First-principles data

Compound  System  Method  Remark  ⁴³Ca quadrupolar coupling constant CQ [MHz]
w-aluminum nitride  Zr-Ca pair (Zr_Al–Ca_Al), charge +1, spin 1/2, about C1 symmetry, nucleus: Ca with 5 N at 2.16 to 2.76 Å, part of the defect, 2.19 Å from the atom with the most spin  r²SCAN on HSE06 geometries  the sign means little, as η is near 1  2.72